Q: What does PBEsol, on the structure from r2SCAN+rVV10 give for IrI2Cl in C2/m?
A: The electronic permittivity in PBEsol is 6.64.